Simulation summary

r²SCAN gives RbOCN (Cmc2_1, No. 36) a magnetic moment of 0.00 μB per atom.
PBEsol predicts that ThCo (Cmcm) has a magnetic moment of 0.00 μB per atom.
r²SCAN predicts that Li2TlPb (Fm-3m, No. 225) has a magnetic moment of 0.00 μB per atom.
r²SCAN predicts that Rb2NaLu3F12 (P2_1/m, No. 11) has a magnetic moment of 0.00 μB per atom.
r2SCAN+rVV10 gives In4Sn (P21/m) a magnetic moment of 0.00 μB per atom.
r²SCAN predicts that Na3MgPd2Cd4 (P4/mbm, No. 127) has a magnetic moment of 0.00 μB per atom.
r²SCAN predicts that ZnGa2Te4 (P-42m, No. 111) has a magnetic moment of 0.00 μB per atom.
r²SCAN gives NaICl4 (P4/mbm, No. 127) a magnetic moment of 0.00 μB per atom.